Simulation summary

We ran RPBE on TiSi2NbC4 (space group P3m1) and found that its density of states within about 0.2 eV of the Fermi energy is 0.318 states/eV per atom.

We ran PBEsol on ZrMoGeSi3 (space group Amm2) (-0.75% uniaxial deformation along [100]) and found that its density of states within about 0.2 eV of the Fermi energy is 0.397 states/eV per atom, its total energy per atom referenced to zero strain is 0.827 meV atom⁻¹ and its longitudinal stress in uniaxial tension (+) or compression (−) is -2.339 GPa.

When TaCo2 (space group Fd-3m) is calculated with PBEsol, the density of states within about 0.2 eV of the Fermi energy is 1.426 states/eV per atom, the spin polarization near EF is -13.70 % and the max. atomic spin moment ms is 0.267 μB.

We ran r2SCAN+rVV10 on indium (space group Im-3m) and found that its density of states within about 0.2 eV of the Fermi energy is 0.434 states/eV per atom, its elastic modulus C11 is 39.95 GPa, its elastic modulus C12 is 45.30 GPa and its elastic modulus C44 is 7.88 GPa.

When ScVPSb (space group P63mc) is calculated with revPBE (remark: doubtful), the density of states within about 0.2 eV of the Fermi energy is 0.331 states/eV per atom.

When IrRhAl2 (space group P4/mmm) is calculated with vdW-DF, the density of states within about 0.2 eV of the Fermi energy is 0.293 states/eV per atom and the average vF is 4.486 10⁵ m/s.

When BaPbZrNbO6 (space group P4mm) (at 5 GPa) is calculated with r2SCAN, the density of states within about 0.2 eV of the Fermi energy is 0.256 states/eV per atom.

We ran r2SCAN on rhombohedral bismuth (+3% uniaxial deformation along [1-100]) (remark: doubtful: the cells may differ in a second way, such as a distortion that only some of them made, so their differences needn't come from the stated change) and found that its density of states within about 0.2 eV of the Fermi energy is 0.047 states/eV per atom.